DFT results

With GGA-PBEsol, we obtain for Cs6OS2 (space group P-3m1) a bulk modulus B0 of 19 GPa.

Calculations on Si6SnC2Ge3 (space group Fmm2) with GFN1-xTB (tight binding) yield a bulk modulus B0 of 92 GPa.